Computed values

Within DD-r²SCAN, a hydrogen interstitial in zinc-blende ZnSe (total magnetic moment 1 μB for q = 0 and 0 μB for q = -1) (remark: one charge is never the lowest (negative U); such values missed their lab check) is found to have a vertical emission energy for radiative electron capture at charge state 0 of 0.35 eV, a vertical optical ionization energy, electron to the conduction band, initial charge state -1 of 2.33 eV, a classical (Franck-Condon) emission energy for radiative hole capture at charge -1 of 0.48 eV and a vertical optical transition energy for hole ionization at q = 0 of 2.46 eV. Within HISS, O on Si's site in diamond cubic Si (space group Fd-3m) (net spin 0 μB at charge 0 and 1 μB at charge -1) (remark: it has rearranged away from the named sites; a lower electronic state was found; such values missed their lab check) is found to have a vertical emission energy for radiative electron capture at charge state 0 of 0.20 eV, a vertical optical ionization energy, electron to the conduction band, initial charge state -1 of 0.56 eV, a classical (Franck-Condon) emission energy for radiative hole capture at charge -1 of 0.87 eV and a vertical optical transition energy for hole ionization at q = 0 of 1.22 eV. Within DFT-HSE06, vanadium (V, which isn't a vacancy) on Si's site in 3C-SiC (space group F-43m) (net spin 0 μB at charge +1 and 1 μB at charge 0) (remark: such energies were too low in their lab check) is found to have a vertical emission energy for radiative electron capture at charge state +1 of 0.70 eV, a vertical optical ionization energy, electron to the conduction band, initial charge state 0 of 1.41 eV, a classical (Franck-Condon) emission energy for radiative hole capture at charge 0 of 0.81 eV and a vertical optical transition energy for hole ionization at q = +1 of 1.52 eV. A nitrogen–magnesium defect pair ($\mathrm{N_{O}}$–$\mathrm{Mg_{Zn}}$) in indium gallium zinc oxide (InGaZnO$_4$) (space group No. 10) (cation-ordered structure, O site coordinated by 2 Ga + 2 Zn, average distance 1.99 Å, total magnetic moment 1 μB for q = +2 and 0 μB for q = +1, metastable configuration for q = +1) was studied in DFT-r2SCAN (remark: one charge is never the lowest (negative U); the pair isn't bound at some charges; such energies were too low in their lab check), where its vertical emission energy for radiative electron capture at charge state +2 equals 0.10 eV and its vertical optical transition energy for hole ionization at q = +2 equals 1.69 eV. Within DFT-r2SCAN, P on N's site in wurtzite AlN (space group P63mc) (net spin 1 μB at charge +3 and 0 μB at charge +2) (remark: the same atoms are lower as another defect; one charge would lose its carrier to a band; such energies were too low in their lab check) is found to have a vertical emission energy for radiative electron capture at charge state +3 of 4.27 eV and a vertical optical transition energy for hole ionization at q = +3 of 0.63 eV. Within DFT-HSE06, a hydrogen interstitial in wurtzite BeO (total magnetic moment 1 μB for q = 0 and 0 μB for q = -1) (remark: one charge is never the lowest (negative U); such energies were too low in their lab check) is found to have a vertical emission energy for radiative electron capture at charge state 0 of 2.29 eV, a vertical optical ionization energy, electron to the conduction band, initial charge state -1 of 7.23 eV, a classical (Franck-Condon) emission energy for radiative hole capture at charge -1 of 2.34 eV and a vertical optical transition energy for hole ionization at q = 0 of 7.27 eV. Within DD-r²SCAN, N on O's site next to N on O's site in monoclinic HfO2 (space group P21/c) (on the O site with 3 Hf neighbours at a mean 2.08 Å and the O site with 3 Hf neighbours at a mean 2.08 Å, net spin 1 μB at charge +1 and 0 μB at charge 0) (remark: it has rearranged away from the named sites; one charge is never the lowest (negative U); such values missed their lab check) is found to have a vertical emission energy for radiative electron capture at charge state +1 of 1.89 eV and a vertical optical ionization energy, electron to the conduction band, initial charge state 0 of 4.71 eV. A vacancy–magnesium defect pair ($\mathrm{V_{O}}$–$\mathrm{Mg_{Hf}}$) in ordered Hf$_{0.5}$Zr$_{0.5}$O$_2$ (space group No. 7) (2Hf+1Zr-coordinated O site (mean 2.11 Å), net spin polarization 1 μB in the -1 charge state and 0 μB in the -2 charge state, -2 state taken in its metastable configuration) was studied in DD-r²SCAN (remark: the host also self-traps holes; such values missed their lab check), where its classical (Franck-Condon) emission energy for radiative hole capture at charge -2 equals 4.25 eV and its vertical optical transition energy for hole ionization at q = -1 equals 6.10 eV. Within DFT-HSE06, yttrium-site copper in cubic Y$_2$O$_3$ (on Y bonded to 6 O at 2.28 Å on average, magnetization 2 μB per cell at charge 0 and 1 μB per cell at charge -1, not the lowest-energy form at charge 0) (remark: such energies were too low in their lab check) is found to have a vertical emission energy for radiative electron capture at charge state 0 of 3.24 eV and a vertical optical ionization energy, electron to the conduction band, initial charge state -1 of 5.47 eV. A manganese–fluorine defect pair ($\mathrm{Mn_{Ga}}$–$\mathrm{F_{N}}$) in α-GaN (total magnetic moment 4 μB for q = +2 and 5 μB for q = +1) was studied in DFT-r2SCAN (remark: such energies were too low in their lab check), where its vertical emission energy for radiative electron capture at charge state +2 equals 1.12 eV and its vertical optical transition energy for hole ionization at q = +2 equals 1.24 eV. Within DFT-HSE06, aluminum-site nickel in rhombohedral LaAlO$_3$ (total magnetic moment 1 μB for q = 0 and 2 μB for q = -1) (remark: such energies were too low in their lab check) is found to have a vertical emission energy for radiative electron capture at charge state 0 of 2.62 eV, a vertical optical ionization energy, electron to the conduction band, initial charge state -1 of 5.10 eV, a classical (Franck-Condon) emission energy for radiative hole capture at charge -1 of 0.37 eV and a vertical optical transition energy for hole ionization at q = 0 of 2.85 eV. An oxygen–boron defect pair ($\mathrm{O_{N}}$–$\mathrm{B_{Si}}$) in beta-Si$_3$N$_4$ (space group No. 176) (on N bonded to 3 Si at 1.74 Å on average, magnetization 1 μB per cell at charge -1 and 0 μB per cell at charge -2, not the lowest-energy form at charge -1) was studied in HISS (remark: one charge is never the lowest (negative U); the pair isn't bound at some charges; such values missed their lab check), where its vertical emission energy for radiative electron capture at charge state -1 equals 0.06 eV, its vertical optical ionization energy, electron to the conduction band, initial charge state -2 equals 3.78 eV, its classical (Franck-Condon) emission energy for radiative hole capture at charge -2 equals 2.84 eV and its vertical optical transition energy for hole ionization at q = -1 equals 6.57 eV.